Calculated properties

## tetragonal SnGe2SeTe2 [No. 139]
PBEsol results
volume per atom: 25.9 Å3/atom